Calculated properties

crystal; system; theory; mean net Bader charge of Si [e]; mean net Bader charge of Hf [e]; mean net Bader charge of O [e]
t-phase HfO₂ (space group P42/nmc) with 3.12 cation% Si; σ = 0, single SQS configuration, Hf₃₁SiO₆₄; r2SCAN+rVV10; 3.30; 2.74; -1.38